Computed values

Compound  Symmetry  Case  Functional  Remark  Result
entrance-channel complex of the gas-phase HfCl4 + Zn(C2H5)2 → Hf(C2H5)Cl3 + Zn(C2H5)Cl exchange reaction  -  singlet spin state  ωB97M-V//ωB97X-D3(BJ)  not checked against measurements  H_rel (298 K, separated reactants as zero) -27.2 kJ/mol
atomic O adsorbed on bare 4H-SiC(11-20)  -  adsorbate surface density 0.93 × 10¹⁸ m⁻²  rev-vdW-DF2//r2SCAN+rVV10  the same calculation in r2SCAN+rVV10 missed its lab check; a bond of the surface opens  binding energy to the surface (negative if bound) -5.98 eV; E_ad referenced to 0.5 O2 -2.90 eV
polar Pca2₁ phase of Hf0.5Zr0.5O2 with 3.12 cat.% Ti  -  zero external stress, one special quasi-random Zr16Hf15TiO64 cell, domain-wall-free switching with interchange of the spacer and polar layers  HSE06 on r2SCAN+rVV10 geometries  not checked against measurements; may be too low, as this method's own top may lie elsewhere; another path to the same state is lower  ferroelectric switching barrier 40.0 meV per formula unit
solid Co2Sn2(Me)6(C2)(CO)6 (C2 has SMILES [C-]#[C-])  -  2 formula units per primitive cell of the P-1 molecular crystal  r2SCAN-D4//rev-vdW-DF2  the same calculation in rev-vdW-DF2 missed its lab check on differences between like compounds  E_sub (no ZPE or thermal corrections) 117.3 kJ/mol; subl. enthalpy (298 K, ΔE_static − 2RT approximation) 112.4 kJ/mol; D4 London dispersion contribution to the sublimation energy (no vibrations) 76.3 kJ/mol
monoclinic HfO2  P21/c  C on O's site, charge -1, spin 1/2, on the O site with 4 Hf at a mean 2.20 Å, about C1 symmetry, nucleus: O with 4 Hf at 2.15 to 2.22 Å, 2.69 Å from the atom with the most spin  HSE06  this charge is never the stable one  atomic p spin population ρ_p (PAW sphere) 0.021 electrons
cubic TiN  Fm-3m  iron impurity atoms dissolved, Δμ_i ≤ 0 and vacancy E_f ≥ 0 as the only bounds on the rich limits, no limits from other compounds  r2SCAN  not checked against measurements  equilibrium activation energy for diffusion by the interstitial mechanism, relative to its most stable site (Ti-rich limit) 5.00 eV; equilibrium activation energy for diffusion by the interstitial mechanism, relative to its most stable site (N-rich limit) 7.22 eV
reaction Co(Me-amd)2* → Co(CH3NC(CH3)NCH2)(Me-amd)* + H* on Co(0001)  -  Me-amd: N,N'-dimethylacetamidinate  r2SCAN+rVV10//rev-vdW-DF2  this method puts whole depositions too far uphill; its magnetic state may differ from rev-vdW-DF2's; may be bound too weakly, as this method favours another spin  ΔE_rxn (species adsorbed separately) 0.13 eV
dissociative electron ionisation of an isolated BO2 molecule giving neutral BO, O⁺ and 2 outgoing electrons  -  -  ωB97M-V//ωB97X-D3(BJ)  not checked against measurements; unsure, as CCSD(T) disagrees  E_th (thermochemical, 0 K) 19.46 eV
amorphous In-Ga-O with In:Ga = 2:1  -  O atom (bonded to 4 In; to 5 In without the defect; 2.92 Å from the defect) at interstitial H (charge -1; as a hydroxyl; nearest metals In at 2.4 Å, In at 2.6 Å, In at 2.7 Å, In at 2.8 Å and Ga at 3.1 Å)  r2SCAN  such values missed their lab check; a learned potential made the glass; metals trap two of the electrons, and in HSE06 such forms are almost never as stable as charge +1  nuclear quadrupole coupling constant C_Q of ¹⁷O -2.52 MHz; η_Q 0.20
the gas-phase reaction GeMe3(NEtMe) → GeMe3(NHMe) + C2H4  -  -  ωB97M(2)//PBE0-D3(BJ)  not checked against measurements  ΔH‡ (298 K), one step 258.6 kJ/mol
beta-Si3N4 (0001) with 6.0 OH and 6.0 NH groups per nm²  -  reaction OH* + AcOH → OAc* + H2O (AcOH = acetic acid), A = 1.50 nm² per cell  r2SCAN+rVV10  the slab has a lower form  H–O separation at the saddle point for the bond that forms 1.20 Å; Si–O separation at the saddle point for the bond that forms 2.04 Å; O–H separation at the saddle point for the bond that breaks 1.21 Å; Si–O separation at the saddle point for the bond that breaks 1.82 Å; lower bound on the imaginary frequency of the transition state 431 1/cm; ZPE(TS) − ZPE(separated reactants) -0.06 eV
CH2OH(ads) → HCHO(ads) + H(ads) on the Mo(321) surface  -  -  rev-vdW-DF2  not checked against measurements  ΔE_rxn (species adsorbed separately) -1.25 eV